Computed values

When rhombohedral Ba8PN3Br4 (space group #166) is calculated with r2SCAN+rVV10, the effective mass of holes in the a–b plane is 2.9 m0 and the hole effective mass along c is 8.2 m0.

We ran r2SCAN+rVV10 on monoclinic Cs3TbEr2S6 (space group #12) and found that its hole eff. mass (a direction) is 0.69 m0, its hole effective mass along b is 0.69 m0 and its hole effective mass perpendicular to the ab plane is 4.9 m0.

We ran r2SCAN on tetragonal Y2CuO4 (space group #139) and found that its effective mass of holes in the a–b plane is 0.32 m0.

When orthorhombic Ca5Al2P6 (space group #55) is calculated with r2SCAN, the hole effective mass along c is 0.24 m0 and the hole effective mass along b is 2.4 m0.

When monoclinic Cs4Pu3Si4O17 (space group #12) is calculated with r2SCAN, the hole effective mass along c is 1.4 m0.

We ran r2SCAN+rVV10 on monoclinic TaNbS4 (space group #6) and found that its valence-band hole effective mass at an angle of 5° to a is 0.79 m0, its hole effective mass along b is 2.0 m0 and its effective hole mass along a direction tilted 5° from the normal to the a–b plane is 5.6 m0.

When orthorhombic FeTaO4 (space group #65) is calculated with r2SCAN+U, the hole effective mass along c is 1.9 m0, the hole eff. mass (a direction) is 2.3 m0 and the hole effective mass along b is 23 m0.

We ran r2SCAN on orthorhombic LiGd4CuO8 (space group #65) and found that its hole eff. mass (a direction) is 0.90 m0 and its hole effective mass along c is 0.90 m0.

When tetragonal Li2PbGeS4 (space group #121) is calculated with r2SCAN, the effective mass of holes in the a–b plane is 0.55 m0 and the hole effective mass along c is 0.93 m0.

When alpha-Bi2O2(SeO3) is calculated with r2SCAN+rVV10, the hole effective mass along b is 1.8 m0, the hole eff. mass (a direction) is 1.9 m0 and the hole effective mass along c is 5.5 m0.

When orthorhombic NaLiMoO4 (space group #63) is calculated with r2SCAN, the hole eff. mass (a direction) is 1.6 m0, the hole effective mass along c is 4.7 m0 and the hole effective mass along b is 7.2 m0.

When rhombohedral CsPt2S3 (space group #166) is calculated with r2SCAN+rVV10, the effective mass of holes in the a–b plane is 1.6 m0 and the hole effective mass along c is 3.0 m0.

When tetragonal SrZnPH (space group #129) is calculated with r2SCAN, the effective mass of holes in the a–b plane is 0.60 m0.

We ran r2SCAN+rVV10 on orthorhombic BaUS3 (space group #74) and found that its hole effective mass along c is 2.9 m0, its hole eff. mass (a direction) is 3.4 m0 and its hole effective mass along b is 4.0 m0.

We ran r2SCAN on tetragonal PbTiO3 (space group P4mm) and found that its effective mass of holes in the a–b plane is 0.46 m0 and its hole effective mass along c is 1.1 m0.

When C10H8Cl2O3 (space group Cc) is calculated with r2SCAN+rVV10, the hole effective mass along b is 1.9 m0 and the mh* (2° from c) is 20 m0.

We ran r2SCAN+U on triclinic Li2MnO2F (space group #2) and found that its hole effective mass at 16° from the a* axis is 1.9 m0 and its hole effective mass mh* at 16° from [010] is 11 m0.

We ran r2SCAN on tetragonal LaCu2ScO2Se2 (space group #99) and found that its effective mass of holes in the a–b plane is 0.60 m0 and its hole effective mass along c is 2.6 m0.

We ran r2SCAN+rVV10 on wurtz-stannite AgCd2GaSe4 (space group Pmn21) and found that its hole effective mass along b is 0.40 m0, its hole eff. mass (a direction) is 1.6 m0 and its hole effective mass along c is 1.7 m0.

We ran r2SCAN+rVV10 on rhombohedral V2Mo2O11 (space group #166) and found that its effective mass of holes in the a–b plane is 2.3 m0 and its hole effective mass along c is 15 m0.

We ran r2SCAN on Ca3MoN4 (space group Pmn21) and found that its hole effective mass along c is 3.1 m0, its hole eff. mass (a direction) is 3.6 m0 and its hole effective mass along b is 5.7 m0.

We ran r2SCAN on monoclinic MgNb3O8 (space group #8) and found that its hole effective mass along b is 0.76 m0 and its hole eff. mass (a direction) is 0.77 m0.

We ran r2SCAN+rVV10 on monoclinic CuInTeS (space group #9) and found that its hole effective mass at 19° from the a* axis is 0.79 m0, its hole effective mass along b is 0.80 m0 and its mh* (19° from c) is 1.0 m0.

We ran r2SCAN+U on Li4FeCrO6 (space group P1) and found that its effective mass of holes in a direction inclined at 17° to [1−11] is 3.5 m0, its effective mass of holes in a direction inclined at 11° to [111] is 5.5 m0 and its effective mass of holes in a direction inclined at 7° to [10−1] is 30 m0.